Computed values

| Formula | Symmetry | Method | Remark | Ba3GaO5–Ba3InO5 mixing energy (I4/mcm endmembers as reference) [meV per atom] |
|---|---|---|---|---|
| Ba6InGaO10 | I-42m | PBEsol | doubtful: the cell and its end members may not have kept one structure | 7.598 |